First-principles data

| crystal | space group | case | theory | remark | result | experiment |
|---|---|---|---|---|---|---|
| hydroxylated (-111) surface of monoclinic HfO2 with 2.3 terminal and 2.3 bridging OH groups per nm² | - | O atom (in C11H19O2; bonded to C, and to Hf of the surface; accepting an H bond from O; one of 2 alike) of reacted 2,2,6,6-tetramethyl-3,5-heptanedione (enol) (split into C11H19O2 (on Hf) and H (on O)), adsorption density 0.57 nm⁻² | HSE06 ΔSCF on r²SCAN+rVV10 geometries | its lab check passed, but had no case like this; other products may be lower | O 1s core ionization energy (relative to the vacuum level of the surface with no adsorbate, calibrated using one experimental peak) 536.57 eV; oxygen 1s core-electron binding energy shift (ΔCEBE) from the same level in the substrate 1.38 eV | - |
| WF6 adsorbed on bare α-Al2O3(1-102) | - | coverage 0.82 per nm², intact | RPBE-D3//r²SCAN+rVV10 | not checked against measurements; partly dissociated, with a bond stretched by over 18%; a bond of the surface opens | adsorption energy (negative if bound) -2.36 eV | - |
| amorphous In-Ga-Zn oxide (In:Ga:Zn = 2:1:1) | - | O atom (neighbours In at 2.04 Å (which has 6 O), Zn at 2.09 Å (5 O), In at 2.23 Å (6 O), In at 2.26 Å (7 O)), defect-free, quenched sample 8, 1 eV broadening, energy scale calibrated to ZnO's measured peak | r²SCAN with a full core hole | such values missed their lab check; a learned potential made the glass | E_peak (O K-edge XAS, peak 5 of 5) 546.5 eV | - |
| cubic CaF2 | - | Pt interstitial | DD-RSH-CAM | a lower state may be missing; this method missed its lab check on levels | ZPL of the conduction-band-to-defect transition (initial charge state +2) 6.74 eV; E_rel (e⁻ capture at q = +2) 2.44 eV; average vibrational quantum for electron capture by a centre of charge +2 55 meV; lower-bound Huang-Rhys factor for capture of an electron by the defect with charge +2 44.4; classical barrier for nonradiative electron capture in the +2 charge state 1.89 eV; peak photon energy emitted if electron capture by the +2 charge state is radiative 4.30 eV | - |
| bare GaAs(110) | - | neutral Cd atom on Ga's site, 1.35 nm² simulation cell | r²SCAN+rVV10 | - | q_Bader(Cd), first atomic layer 0.50 e; QTAIM charge of the Cd atom in the second atomic layer 0.50 e; q_Bader(Cd), third atomic layer 0.51 e; QTAIM charge of the Cd atom in the fourth atomic layer 0.52 e; net Bader charge on the Cd atom in the sixth atomic layer 0.52 e | - |
| the reaction CHCCHO* → CHCCH* + O* on Rh(100) | - | - | RPBE//rev-vdW-DF2 | not checked against measurements | ΔE of reaction with adsorbates at infinite separation 0.22 eV | - |
| amorphous mixed oxide of indium, gallium and zinc in the atomic proportions 1:2:1 | - | O atom (bonded to 2 In, 1 Ga and 1 Zn at 1.99 to 2.29 Å), non-defective cell, melt-quench realization 7 | HSE06 on r²SCAN geometries | such values missed their lab check; a learned potential made the glass | ¹⁷O quadrupole coupling C_Q (eQV_zz/h) -2.71 MHz | - |
| amorphous mixed oxide of indium, gallium and zinc in the atomic proportions 4:1:1 | - | In atom (bonded to 6 O; to 5 O without the defect; 3.70 Å from the defect) at an O vacancy (charge 0; the missing O was bonded to 4 In; nearest metals In at 1.8 Å, In at 2.1 Å, In at 2.2 Å, In at 2.8 Å and In at 3.5 Å) | HSE06 on r²SCAN geometries | such values missed their lab check, which had only other elements; a learned potential made the glass; includes a lasting rearrangement of the glass | indium-115 quadrupolar coupling C_Q 133 MHz | - |
| amorphous mixed oxide of indium, gallium and zinc in the atomic proportions 1:4:1 | - | Ga atom (bonded to 5 O; 3.73 Å from the defect) at an O vacancy (charge +2; the missing O was bonded to 3 Ga; nearest metals Ga at 2.4 Å, Ga at 2.7 Å, Ga at 2.9 Å, Ga at 3.3 Å and Ga at 3.5 Å) | r²SCAN | not checked against measurements; a learned potential made the glass; without the cell's charged background, about 0.2 eV higher per unit of positive charge; with the core hole its sign may differ | Ga 1s binding energy shift in the initial-state approximation, relative to the Ga mean in the pristine film -0.50 eV; initial-state Ga 1s core-level binding energy shift relative to the same atom in the defect-free structure -0.05 eV | - |
| GaSb (F-43m) at a substitutional Sn doping level of 5.5×10²⁰ cm⁻³ (Ga-site dopant fraction x = 3.12%) | - | regular array of uncharged dopant atoms, r2SCAN+rVV10-optimized cell of the undoped host, spin-orbit effects omitted | LAK on r²SCAN geometries | not checked against measurements; the sampled k-points may miss some valleys | Fermi level relative to the conduction band minimum 0.436 eV | - |
| OH adsorbed on Al/Co-terminated CoAl(110) precovered with 13.2 O per nm² | - | 0.91 nm² cell | RPBE//rev-vdW-DF2 | the same calculation in rev-vdW-DF2 missed its lab check on clean surfaces; the surface itself rearranges; the layer rearranges into a higher form than its reference, and a lower one may exist; an adsorbed state may be short-lived; may include a further rebuilding of the surface | ΔEf [H2O(g)/H2(g) reference] -1.09 eV; change in adsorption energy relative to the clean surface (positive = weaker binding) -0.79 eV | - |
| reaction TiCpCl3* → TiCpCl2* + Cl* on Si-terminated C54-TiSi2(111) precovered with 8.8 Cl per nm² | - | periodic surface cell of 1.36 square nanometres | rev-vdW-DF2 | this method missed its lab check on clean surfaces' barriers; the layer has a lower arrangement that the search missed; the surface itself rearranges; counts from the reactant's rearranged layer; the top may be too high, as its layer is in a higher form than the reactant's; the search may have missed a lower arrangement of the layer; may include a further rebuilding of the surface; no saddle, and the path may rise further | maximum energy along the proposed reaction path, relative to the gas-phase reactant 1.37 eV | - |
| reaction Co(iPr-amd)2* → Co(CH3CH(CH3)NC(CH3)NC(CH3)CH3)(iPr-amd)* + H* on Co/Si-terminated CoSi(100) precovered with 3.8 I per nm² | - | 1.56 nm² cell, iPr-amd: N,N'-diisopropylacetamidinate | harmonic transition-state theory on rev-vdW-DF2 | this method missed its lab check on clean surfaces' barriers; the program warned about an electronic state; the search may have missed a lower arrangement of the layer; any barrier to entering the layer is left out; may be too fast, as any rise to the separated fragments isn't counted | base-10 logarithm of the reaction probability per incident gas molecule at 300 °C, if not blocked by the layer 0.0 | - |
| silicon monovacancy near the interface of Si2N2O with the (001) face of silicon | - | Si region, 9.0 Å from interface no. 2, 4 Si in the site's first coordination shell, εF at the Si valence band top, atoms exchanged with elemental Si | r²SCAN | one site in one model; a nearby site is lower; a lower state of another sort isn't counted; not checked against measurements | ΔHf (q = +1) 3.91 eV | - |
| reaction of SiBr4 with CH3C(O)OH to form SiBr3OC(CH3)(O) and HBr in the gas phase | - | - | PBE0-D3(BJ)//ωB97X-D3(BJ) | - | ΔH of reaction at 298 K 3.1 kJ mol⁻¹ | - |
| reactant adduct in the vapor-phase ligand-exchange step HfH3I + SiH4 → HfH4 + SiH3I | - | in the singlet electronic state | ωB97X-D3(BJ) | - | distance between the Si and I atoms that become bonded in the reaction 5.16 Å; Mayer bond order of the Si–I bond formed in the reaction 0.00 | - |
| zinc-blende ZnS | F-43m, #216 | Si interstitial, in the lowest-lying minimum on its diffusion path | HSE | a rival form or path lies close; not checked against measurements | relaxation volume of the defect with charge 0 28.9 Å^3 | - |
| amorphous Ga-Zn oxide (Ga:Zn = 1:2) | - | nearest metal to an H on metal at an O vacancy holding one H (charge +1) | HSE06 on r²SCAN geometries | such values missed their lab check; a learned potential made the glass; some sites include a lasting rearrangement of the glass | maximum absolute ⁷¹Ga quadrupolar coupling constant C_Q among 16 sites where that atom is Ga 35.9 MHz; 1σ spread of the ⁷¹Ga NQCC (C_Q, absolute value) across 16 Ga-occupied sites 7.7 MHz; mean absolute quadrupolar coupling constant C_Q (e²qQ/h) of ⁷¹Ga over the 13 sites with 3 O and 1 H neighbours 17.5 MHz; mean absolute quadrupolar coupling constant C_Q (e²qQ/h) of ⁷¹Ga over the 3 sites with 4 O and 1 H neighbours 18.6 MHz | - |
| HfZrO4 | Pc | Cr on Hf's site, polar orthorhombic phase, Hf and Zr in alternate (001) planes, charge +1, spin 1/2, about C1 symmetry, nucleus: O with 1 Cr at 1.86 Å and 2 Zr at 2.10 to 2.21 Å, 1.86 Å from the atom with the most spin | PBEsol on HSE06 geometries | may be spin-contaminated | isotropic ¹⁷O HFCC 0.92 MHz; axial component of the ¹⁷O hyperfine tensor, (A∥ − A_iso)/2 -9.94 MHz; eQV_zz/h at the ¹⁷O nucleus -4.13 MHz; Voronoi spin population of the atom 0.048 electrons | - |
| dissociation of adsorbed SiH3N(CH3)2 into SiH2N(CH3)2* and H* on Si-terminated NiSi2(111) bearing 3.5 N(CH3)2 per nm² | - | periodic surface cell of 1.15 square nanometres | harmonic transition-state theory on optB88-vdW//rev-vdW-DF2 | the same calculation in rev-vdW-DF2 missed its lab check on clean surfaces' barriers; may be too fast, as any rise to the separated fragments isn't counted | decadic logarithm of the forward rate coefficient in s⁻¹ at 200 °C 1.8; decadic logarithm of the forward rate coefficient in s⁻¹ at 300 °C 3.4; decadic logarithm of the forward rate coefficient in s⁻¹ at 400 °C 4.5; base-10 logarithm of the reaction probability per incident gas molecule at 300 °C, if not blocked by the layer -7.4 | - |
| amorphous indium-zinc oxide (5:1 In:Zn) | - | In atom (bonded to 5 O and 1 H; to 6 O without the defect; 1.98 Å from the defect) at an O vacancy holding one H (charge +1; as H on metal; the missing O was bonded to 3 In; nearest metals In at 1.9 Å, In at 2.0 Å, In at 2.1 Å, In at 3.6 Å and In at 3.7 Å) | LAK on r²SCAN geometries | such values missed their lab check, which had only other elements; a learned potential made the glass | indium-115 quadrupolar coupling C_Q 203 MHz | - |
| zinc-blende GaP | F-43m | Cd on Ga's site | r²SCAN with HSE06 band edges | may be too deep; only probably shallow; this method missed its lab check | acceptor level (0/-1) above Ev 0.19 eV; acceptor level (0/-1) below Ec 2.07 eV | GaP (F-43m): defect level above the valence band = 0.095 eV (for Cd, acceptor, luminescence); GaP (zincblende, F-43m): defect level above the valence band = 0.097 eV (for Cd, acceptor, Ga site) |
| the third transition state in the aqueous cleavage of the Si-O bond of Si(OSiH3)(OH)F-OSiH3 (a cluster model of SiO2) by two HF | - | 3 further explicit waters, etchant at 1 mol/L, its parts already together, associative path; at this point: Si-O breaks | B3LYP-D4/C-PCM | - | Si–O distance to the leaving group 2.265 Å; imaginary-mode frequency νi (magnitude) 156 cm⁻¹ | - |
| amorphous mixed oxide of indium, gallium and zinc in the atomic proportions 1:3:6 | - | In atom (bonded to 5 O at 2.00 to 2.31 Å), non-defective cell, melt-quench realization 8 | r²SCAN | such values missed their lab check, which had only other elements; a learned potential made the glass | indium-115 quadrupolar coupling C_Q -378 MHz; η (EFG) 0.46 | - |